InGaSSe (space group No. 8) by PBE+D3(BJ) => effective mass of electrons 0.13 m_0
tungsten cobalt silicide WCoSi (space group No. 62) by GGA-PBEsol => heat of formation -0.45 eV atom⁻¹